[HISS] interstitial hydrogen near the SiO2/Si(110) heterointerface, 0.0 Å deep in the Si from interface 2, bonds to 1 O at charge +1 vs. 1 Si at charge -1 (remark: one site in one model; a metastable level in HSE06; a charge may be bound only by the small cell; the same calculation in HSE06 missed its lab check): 0/-1 CTL with respect to the VBM of Si = 0.90 eV